r²SCAN predicts that YZr2Co2NiSb3 in P3m1 has a crystallographic density D_x of 7.73 g cm⁻³, an energy above the convex hull of competing phases of 18 meV/atom and a cohesive energy of the solid of 4.96 eV/atom.
r2SCAN+rVV10 gives Au3AsS3 in P-3m1 a crystallographic density D_x of 6.72 g cm⁻³, an energy above the convex hull of competing phases of 46 meV/atom and a cohesive energy of the solid of 3.45 eV/atom.
r²SCAN gives Ni3In2S2 in R-3m a crystallographic density D_x of 6.94 g cm⁻³, an energy above the convex hull of competing phases of -66 meV/atom, a cohesive energy of the solid of 4.01 eV/atom and a density of states at the Fermi energy of 0.42 per eV per atom.
the Boltzmann equation for a metal (r2SCAN, scaled by Ziman's formula, with PBEsol's spin-orbit correction) predicts that La2ZnSb4 in P-4m2 (spin-orbit: if heavy) has a phonon contribution to the resistivity at 77 K from Ziman's formula with the r2SCAN functional and any spin-orbit coupling (SOC) correction of 9.08 μΩ-cm.
r²SCAN predicts that Bi2Se2S in P-3m1 has a crystallographic density D_x of 6.83 g cm⁻³, an energy above the convex hull of competing phases of -2 meV/atom and a cohesive energy of the solid of 2.95 eV/atom.
HSE06 predicts that InTaO3F2 in Pmma has a calculated band gap of 3.63 eV.
ensemble Monte Carlo (on r2SCAN's valleys corrected by HSE06) gives MgCdTe2 in P-4m2 (bands: hse06, direction: fastest, kelvin: 300, field: 100, length: 50) a peak electron drift velocity of 1.44 10⁷ cm/s, an electric field to reach 90% of the maximum electron drift velocity of 23 kV/cm, a field E_peak of maximum electron drift velocity of 31 kV/cm, a relative decrease in electron velocity between the peak-velocity field and twice that field of 24 %, a drift velocity of electrons in an electric field of 100 kV/cm of 0.86 10⁷ cm/s and an average carrier energy for electrons under a 100 kV/cm applied field of 0.781 eV.
DD-r2SCANH with spin-orbit coupling predicts that ordered BeTe0.25Se0.75 in P-43m has a calculated band gap of 3.14 eV.